Computed values

GGA-PBEsol run on Zr2CrMnCo2 in Cmcm, -1.5% biaxial strain in the (100) plane (remark: doubtful) finished: magnetic moment = 0.17 Bohr magnetons per atom
PET-OMAD-S (machine-learned potential) run on Al6In2N5As3 in No. 156 finished: shear modulus (VRH average) = 11.32 GPa, VRH Young's modulus = 32.52 GPa, elastic tensor component C11 = 123.2 GPa, elastic tensor component C12 = 73.32 GPa, elastic tensor component C13 = 50.66 GPa, elastic tensor component C33 = 170.8 GPa